According to HSE06-D3(BJ)//r2SCAN+rVV10, the reaction O-H* + Ru(C6H6)(chd) → O-Ru(chd)(C6H6·H)* (Ru(C6H6)(chd) = (benzene)(1,3-cyclohexadiene)ruthenium) on amorphous SiO2 with a methylated surface, used as a model of SiOCH, having 2.8 Si-CH3 and 1.4 OH per square nanometer (1.45 nm² cell) (remark: r2SCAN+rVV10 missed its lab check on barriers; a higher saddle may lie on the way; a lower path may exist; one patch of a glass that a learned potential made; the slab may have a lower form) has an activation barrier (from the adsorbed state) of 1.75 eV and a transition-state energy (relative to the separated reactants) of 0.85 eV.

At the rev-vdW-DF2//r2SCAN+rVV10 level, the reaction SiCl2(g) + Cl* → SiCl3* (insertion in a surface bond) at a surface Si atom on Si(111) surface covered with adsorbed chlorine (1.15 nm² cell) (remark: not checked against measurements) shows an activation barrier (from the adsorbed state) of 0.94 eV, a transition-state energy (relative to the separated reactants) of 0.68 eV, a reverse barrier of 1.30 eV and an overall barrier (largest rise from any state to a later one) of 0.94 eV.